Formula; Space group; Method; Remark; Pugh's ductility index (B/G); v_l [km s⁻¹]; Transverse sound velocity [km s⁻¹]; Average sound speed v_avg [km s⁻¹]; Debye characteristic temperature [K]; Amorphous limit of the lattice thermal conductivity [W/(m·K)]
Sc₂AgAu; Fm3̄m, #225; r²SCAN; metallic, and in good metals electrons carry most of the heat; 2.66; 4.32; 2.16; 2.42; 268; 0.66
SnMoO₄; I4₁md, #109; r²SCAN; -; 2.34; 7.42; 3.87; 4.33; 567; 1.6
SrMgF₄ (strontium magnesium fluoride); Cmc2₁, #36; r²SCAN; -; 2.08; 5.56; 3.01; 3.36; 423; 1.1
PtCu₂Zn₅; I4/mmm, #139; r²SCAN; metallic, and in good metals electrons carry most of the heat; 3.99; 4.30; 1.86; 2.11; 265; 0.80
TiSiTe; P4/nmm, #129; r2SCAN+rVV10; metallic, and in good metals electrons carry most of the heat; 1.33; 4.44; 2.72; 3.00; 328; 0.74
TiNb₆Rh₂; C2/m, #12; r²SCAN; metallic, and in good metals electrons carry most of the heat; 2.82; 5.67; 2.78; 3.12; 363; 0.95
C₁₀H₁₄B₂Cl₄MnN₂O₄; P1̄, #2; r2SCAN+rVV10; -; 2.54; 4.30; 2.18; 2.45; 332; 1.0
LaMn₂SiN; Cmcm, #63; r²SCAN; -; 1.31; 5.68; 3.49; 3.85; 455; 1.1
SrAgAu; P6̄m2, #187; r²SCAN; metallic, and in good metals electrons carry most of the heat; 2.76; 2.99; 1.48; 1.66; 167; 0.38
BaIrSn; C2/m, #12; r²SCAN; metallic, and in good metals electrons carry most of the heat; 1.82; 2.83; 1.59; 1.77; 172; 0.36
MnZr₅N₆; C2/m, #12; r²SCAN; metallic, and in good metals electrons carry most of the heat; 1.63; 8.03; 4.66; 5.18; 675; 1.9
TmNiIn; P6̄2m, #189; r²SCAN; metallic, and in good metals electrons carry most of the heat; 2.88; 3.83; 1.87; 2.10; 233; 0.59